Simulation summary

[r²SCAN shifted to the HSE06 gap] Ag1 F6 Na1 Tc1 in P-31c: energy at which direct absorption first reaches 1 per micrometre = 4.08 eV, theoretical onset–gap separation (E_onset − E_gap) = 0.06 eV, energy at which direct absorption first reaches 10 per micrometre = 4.17 eV, absorption coefficient at 589 nm from direct transitions = 0.00 per μm, photovoltaic efficiency limit of a 0.5 μm film from direct optical transitions = 0.0 %
[r²SCAN+rVV10 shifted to the HSE06 gap] Br4 Eu1 Ra1 in C2/c: energy at which direct absorption first reaches 1 per micrometre = 2.75 eV, theoretical onset–gap separation (E_onset − E_gap) = 0.00 eV, energy at which direct absorption first reaches 10 per micrometre = 2.76 eV, absorption coefficient at 589 nm from direct transitions = 0.00 per μm, photovoltaic efficiency limit of a 0.5 μm film from direct optical transitions = 6.6 %
[r²SCAN+rVV10 shifted to the HSE06 gap] C18H20Cl6N2O2Pt in P-1: energy at which direct absorption first reaches 1 per micrometre = 3.55 eV, theoretical onset–gap separation (E_onset − E_gap) = 0.20 eV, energy at which direct absorption first reaches 10 per micrometre = 3.89 eV, absorption coefficient at 589 nm from direct transitions = 0.00 per μm, photovoltaic efficiency limit of a 0.5 μm film from direct optical transitions = 1.1 %
[r²SCAN shifted to the HSE06 gap] O6 Sn1 Te1 Zn1 in P-31c: energy at which direct absorption first reaches 1 per micrometre = 3.60 eV, theoretical onset–gap separation (E_onset − E_gap) = 0.27 eV, energy at which direct absorption first reaches 10 per micrometre = 5.23 eV, absorption coefficient at 589 nm from direct transitions = 0.00 per μm, photovoltaic efficiency limit of a 0.5 μm film from direct optical transitions = 0.8 %
[r²SCAN+U shifted to the HSE06 gap] O8 Tl1 U1 V2 in P-3m1: energy at which direct absorption first reaches 1 per micrometre = 4.47 eV, theoretical onset–gap separation (E_onset − E_gap) = 1.11 eV, energy at which direct absorption first reaches 10 per micrometre = 4.63 eV, absorption coefficient at 589 nm from direct transitions = 0.00 per μm, photovoltaic efficiency limit of a 0.5 μm film from direct optical transitions = 0.0 %
[r²SCAN shifted to the HSE06 gap] O4 S1 Te1 in Cc: energy at which direct absorption first reaches 1 per micrometre = 4.55 eV, theoretical onset–gap separation (E_onset − E_gap) = 0.36 eV, energy at which direct absorption first reaches 10 per micrometre = 4.66 eV, absorption coefficient at 589 nm from direct transitions = 0.00 per μm, photovoltaic efficiency limit of a 0.5 μm film from direct optical transitions = 0.0 %
[r²SCAN shifted to the HSE06 gap] At1 Li1 Mg2 O6 in R3: energy at which direct absorption first reaches 1 per micrometre = 3.12 eV, theoretical onset–gap separation (E_onset − E_gap) = 0.18 eV, energy at which direct absorption first reaches 10 per micrometre = 3.46 eV, absorption coefficient at 589 nm from direct transitions = 0.00 per μm, photovoltaic efficiency limit of a 0.5 μm film from direct optical transitions = 3.2 %
[r²SCAN shifted to the HSE06 gap] Cl2 Cu1 O12 Te4 Zn4 in P-1: energy at which direct absorption first reaches 1 per micrometre = 3.84 eV, theoretical onset–gap separation (E_onset − E_gap) = 0.06 eV, energy at which direct absorption first reaches 10 per micrometre = 5.97 eV, absorption coefficient at 589 nm from direct transitions = 0.00 per μm, photovoltaic efficiency limit of a 0.5 μm film from direct optical transitions = 0.1 %
[r²SCAN+rVV10 shifted to the HSE06 gap] C4H10CaN2O10 in C2/c: energy at which direct absorption first reaches 1 per micrometre = 5.48 eV, theoretical onset–gap separation (E_onset − E_gap) = 0.15 eV, energy at which direct absorption first reaches 10 per micrometre = 6.69 eV, absorption coefficient at 589 nm from direct transitions = 0.00 per μm, photovoltaic efficiency limit of a 0.5 μm film from direct optical transitions = 0.0 %
[r²SCAN+rVV10 shifted to the HSE06 gap] Ag1 B2 Br8 Cs1 in P-3: energy at which direct absorption first reaches 1 per micrometre = 5.07 eV, theoretical onset–gap separation (E_onset − E_gap) = 0.42 eV, energy at which direct absorption first reaches 10 per micrometre = 5.58 eV, absorption coefficient at 589 nm from direct transitions = 0.00 per μm, photovoltaic efficiency limit of a 0.5 μm film from direct optical transitions = 0.0 %
[r²SCAN+U+rVV10 shifted to the HSE06 gap] Br4 Fe1 Mn1 in C2/m: energy at which direct absorption first reaches 1 per micrometre = 3.63 eV, theoretical onset–gap separation (E_onset − E_gap) = 0.45 eV, energy at which direct absorption first reaches 10 per micrometre = 5.23 eV, absorption coefficient at 589 nm from direct transitions = 0.00 per μm, photovoltaic efficiency limit of a 0.5 μm film from direct optical transitions = 0.7 %
[r²SCAN shifted to the HSE06 gap + spin-orbit coupling] magnesium diiodide in R-3m: energy at which direct absorption first reaches 1 per micrometre = 4.63 eV, theoretical onset–gap separation (E_onset − E_gap) = 0.76 eV, energy at which direct absorption first reaches 10 per micrometre = 5.34 eV, absorption coefficient at 589 nm from direct transitions = 0.00 per μm, photovoltaic efficiency limit of a 0.5 μm film from direct optical transitions = 0.0 %